Crystal & System & Theory & Remark & Result \\
\hline
single Pd atom on unsupported pristine trigonal-prismatic (1H) monolayer MoS2 at 2% equibiaxial tensile strain & at the transition state for passing through & r2SCAN+rVV10 & - & distance from the sheet's mid-plane 0.28 Å; Bader charge of Pd 0.09 e; Hirshfeld moment of Pd 0.19 μB; net spin moment 0 μB; shortest Pd-S distance 2.30 Å; shortest Pd-Mo distance 2.46 Å \\
Bi adatom on substrate-free graphene with a nanopore of four missing atoms (one C and its three nearest neighbours) & at the transition state for passing through & r2SCAN+rVV10 & - & distance from the sheet's mid-plane 0.02 Å; Bader charge of Bi 1.02 e; Hirshfeld moment of Bi 0.21 μB; net spin moment 3 μB; shortest Bi-C distance 2.12 Å; deformation energy of the sheet 4.19 eV \\
one W atom on suspended monolayer 1H-MoS2 where the two S atoms of one column are both exchanged for O & at the transition state for passing through & r2SCAN+rVV10 & - & distance from the sheet's mid-plane 0.94 Å; Bader charge of W 1.55 e; Hirshfeld moment of W 0.00 μB; net spin moment 0 μB; shortest W-O distance 1.88 Å; shortest W-S distance 2.38 Å \\
single Ir atom on unsupported monolayer hexagonal BN with a one-ring, six-atom pore & where it lands & r2SCAN+rVV10 & this method missed its lab check & distance from the sheet's mid-plane 0.00 Å \\